First-principles data

At the DFT (PBEsol) level, a two-dimensional (2D) nanosheet of GaSe shows an electron effective mass m* of 0.15 mₑ.